{"compound": "MgCdSSe(11-20)", "space_group": "#156", "system": "thickness t = 10.4 Å", "method": "LDA", "remark": "doubtful: it includes the strain energy of another functional's geometry", "surface energy [J/m2]": 0.5}